Simulation summary

orthorhombic NaCuZrTe3 (Pnma, no. 62); r2SCAN+rVV10 shifted to the HSE06 gap; a-axis refractive index at 589 nm 3.49; index of refraction along b at a wavelength of 589 nm 4.14; c-axis refractive index at 589 nm 4.65
monoclinic BaTi2(P2O7)2 (C2/c, no. 15); r2SCAN+U; saturation magnetization 0.085 T
triclinic C24H18CuN8O2 (P-1, no. 2); r2SCAN+rVV10; valence-band separation Ev1 − Ev2 within the VBM spin channel 0.43 eV
tetragonal CrCo2InC (P4/mmm, no. 123); r2SCAN; zz component of the C electric-field-gradient tensor in its principal axis system -1.35 ×10²¹ V/m²; EFG asymmetry parameter η at the C site 0.00
tetragonal Ag2CuSb (P4/mmm, no. 123); r2SCAN; Ag 4d projected DOS at the Fermi level (states/eV per Ag atom) 0.050; Cu 3d projected DOS at the Fermi level (states/eV per Cu atom) 0.098; Sb 5s projected DOS at the Fermi level (states/eV per Sb atom) 0.033; Sb 5p projected DOS at the Fermi level (states/eV per Sb atom) 0.54
orthorhombic ScNiZn (Pnma, no. 62); r2SCAN; unsigned quadrupole coupling constant (QCC) of Ni 17.2 MHz; Ni NQR frequency ν_NQR (highest line) 9.27 MHz; zz component of the Zn electric-field-gradient tensor in its principal axis system -3.99 ×10²¹ V/m²; EFG asymmetry parameter η at the Zn site 0.07; unsigned quadrupole coupling constant (QCC) of Zn 11.8 MHz; Zn NQR frequency ν_NQR (highest line) 3.52 MHz
orthorhombic YZr3 (Pmmn, no. 59); r2SCAN; Y 4d projected DOS at the Fermi level (states/eV per Y atom) 0.46; Zr 4d projected DOS at the Fermi level (states/eV per Zr atom) 0.74
rhombohedral CaBi2O4 (R-3m, no. 166); r2SCAN+rVV10 (remark: elastically unstable); elastic stiffness C11 127 GPa; elastic stiffness C12 108 GPa; elastic stiffness C13 19.1 GPa; elastic stiffness C33 46.3 GPa; elastic stiffness C44 -3.9 GPa; elastic stiffness C14 -1.5 GPa
orthorhombic Fe5CoPt4 (Pmmm, no. 47); r2SCAN; ΔHf -0.27 eV atom⁻¹
trigonal SrInPuO6 (P-31c, no. 163); r2SCAN; NN Pu–O separation 2.01 Å; NN In–O separation 2.18 Å; NN Sr–O separation 2.53 Å
AgBi2GeTe4 (P2/m); r2SCAN+rVV10; NN Ag–Te separation 2.98 Å; NN Ge–Te separation 2.98 Å; NN Bi–Te separation 3.16 Å
monoclinic Tl2AgUSe4 (P2/m, no. 10); HSE06; calculated energy band gap 0.84 eV